Crystal; Symmetry; System; Method; Result
Y2MgSe4 spinel; -; -; r2SCAN; lattice contribution to the thermal conductivity at 300 K, maximized over direction (Boltzmann equation, r2SCAN functional) 5.96 W m-1 K-1
monoclinic Cu2MgSiSeS3; Cm; -; r2SCAN; lattice contribution to the thermal conductivity at 300 K, maximized over direction (Boltzmann equation, r2SCAN functional) 5.65 W m-1 K-1
In4Te3; Pnnm; -; r2SCAN; lattice contribution to the thermal conductivity at 300 K, maximized over direction (Boltzmann equation, r2SCAN functional) 0.88 W m-1 K-1
trigonal RhPBr2; P3m1; -; r2SCAN+rVV10; lattice contribution to the thermal conductivity at 300 K, maximized over direction (Boltzmann equation, r2SCAN functional) 16.83 W m-1 K-1
diamond cubic silicon; Fd-3m; -; r2SCAN; "lattice contribution to the thermal conductivity at 300 K, maximized over direction (Boltzmann equation, r2SCAN functional) 159.71 W m-1 K-1; relative increase in r²SCAN κ_lat at T = 300 K on removing phonon-isotope scattering 6.2 %"
BaLu2O4; Pnma; -; r2SCAN; lattice contribution to the thermal conductivity at 300 K, maximized over direction (Boltzmann equation, r2SCAN functional) 10.96 W m-1 K-1
Cu2ZnSiSeS3; Cm; -; r2SCAN+rVV10; lattice contribution to the thermal conductivity at 300 K, maximized over direction (Boltzmann equation, r2SCAN functional) 7.77 W m-1 K-1
HfSnO4; P2/c; temperature: 300; r2SCAN; "lattice contribution to the thermal conductivity at 300 K, maximized over direction (Boltzmann equation, r2SCAN functional) 18.23 W m-1 K-1; lattice contribution to the thermal conductivity at 300 K (directional average, single isotope per element, r2SCAN + BTE) 16.18 W m-1 K-1; r2SCAN BTE 4ph share of heat-carrying phonon scattering at T = 300 K 2.7 %; Λ50 at 300 K (phonon BTE, r2SCAN) 77.6 nm; κL along a at 300 K (BTE, r2SCAN) 17.36 W m-1 K-1; lattice thermal conductivity along the b axis at 300 K (BTE, r2SCAN) 12.68 W m-1 K-1"
tetragonal lithium scandate (LiScO2); I41/amd; -; r2SCAN; lattice contribution to the thermal conductivity at 300 K, maximized over direction (Boltzmann equation, r2SCAN functional) 5.91 W m-1 K-1
monoclinic barium orthotitanate; -; -; r2SCAN; lattice contribution to the thermal conductivity at 300 K, maximized over direction (Boltzmann equation, r2SCAN functional) 1.54 W m-1 K-1
orthorhombic lanthanum thorium sulfide (La2ThS5); Pnma; -; r2SCAN; lattice contribution to the thermal conductivity at 300 K, maximized over direction (Boltzmann equation, r2SCAN functional) 2.74 W m-1 K-1
corundum-type indium(III) sulfide; -; -; r2SCAN; lattice contribution to the thermal conductivity at 300 K, maximized over direction (Boltzmann equation, r2SCAN functional) 4.44 W m-1 K-1
Lu2(CN2)3; R-3c; -; r2SCAN; lattice contribution to the thermal conductivity at 300 K, maximized over direction (Boltzmann equation, r2SCAN functional) 4.74 W m-1 K-1
rhombohedral ZnInPS; R3m; -; r2SCAN; lattice contribution to the thermal conductivity at 300 K, maximized over direction (Boltzmann equation, r2SCAN functional) 15.05 W m-1 K-1
rhombohedral LAO; -; -; r2SCAN; lattice contribution to the thermal conductivity at 300 K, maximized over direction (Boltzmann equation, r2SCAN functional) 11.50 W m-1 K-1
tetragonal cadmium antimonide (CdSb2); I4122; -; r2SCAN+rVV10; lattice contribution to the thermal conductivity at 300 K, maximized over direction (Boltzmann equation, r2SCAN functional) 2.50 W m-1 K-1
cubic ordered GaSb0.125As0.875; F-43m; -; r2SCAN; "lattice contribution to the thermal conductivity at 300 K, maximized over direction (Boltzmann equation, r2SCAN functional) 28.13 W m-1 K-1; relative increase in r²SCAN κ_lat at T = 300 K on removing phonon-isotope scattering 2.26 %"
CdGaSbTe; Pca21; temperature: 300; r2SCAN+rVV10; "lattice contribution to the thermal conductivity at 300 K, maximized over direction (Boltzmann equation, r2SCAN functional) 4.60 W m-1 K-1; lattice contribution to the thermal conductivity at 300 K (directional average, single isotope per element, r2SCAN + BTE) 4.24 W m-1 K-1; r2SCAN BTE 4ph share of heat-carrying phonon scattering at T = 300 K 17.0 %; Λ50 at 300 K (phonon BTE, r2SCAN) 148.0 nm; κL along a at 300 K (BTE, r2SCAN) 3.99 W m-1 K-1; lattice thermal conductivity along the b axis at 300 K (BTE, r2SCAN) 3.99 W m-1 K-1"
tetragonal Ag2BeGeO4; I-4; -; r2SCAN; "lattice contribution to the thermal conductivity at 300 K, maximized over direction (Boltzmann equation, r2SCAN functional) 1.94 W m-1 K-1; lattice contribution to the thermal conductivity at 300 K (directional average, single isotope per element, r2SCAN + BTE) 1.71 W m-1 K-1; r2SCAN BTE 4ph share of heat-carrying phonon scattering at T = 300 K 32.6 %; Λ50 at 300 K (phonon BTE, r2SCAN) 3.8 nm; κL along a at 300 K (BTE, r2SCAN) 1.94 W m-1 K-1; lattice thermal conductivity along the b axis at 300 K (BTE, r2SCAN) 1.94 W m-1 K-1"
ordered chalcopyrite zinc tin phosphide; -; -; r2SCAN+rVV10; lattice contribution to the thermal conductivity at 300 K, maximized over direction (Boltzmann equation, r2SCAN functional) 41.42 W m-1 K-1
triclinic Bi3W2AsO12; P1; -; r2SCAN; lattice contribution to the thermal conductivity at 300 K, maximized over direction (Boltzmann equation, r2SCAN functional) 2.56 W m-1 K-1
stannite Cu2CdSiTe4; I-42m; -; r2SCAN+rVV10; lattice contribution to the thermal conductivity at 300 K, maximized over direction (Boltzmann equation, r2SCAN functional) 5.40 W m-1 K-1
hexagonal yttrium oxysulphide; -; temperature: 300; r2SCAN; "lattice contribution to the thermal conductivity at 300 K, maximized over direction (Boltzmann equation, r2SCAN functional) 17.51 W m-1 K-1; lattice contribution to the thermal conductivity at 300 K (directional average, single isotope per element, r2SCAN + BTE) 15.91 W m-1 K-1; r2SCAN BTE 4ph share of heat-carrying phonon scattering at T = 300 K 3.5 %; Λ50 at 300 K (phonon BTE, r2SCAN) 57.0 nm; κL along a at 300 K (BTE, r2SCAN) 17.51 W m-1 K-1; lattice thermal conductivity along the b axis at 300 K (BTE, r2SCAN) 17.51 W m-1 K-1"
tetragonal Ba4OF6; P42/nmc; -; r2SCAN; lattice contribution to the thermal conductivity at 300 K, maximized over direction (Boltzmann equation, r2SCAN functional) 4.31 W m-1 K-1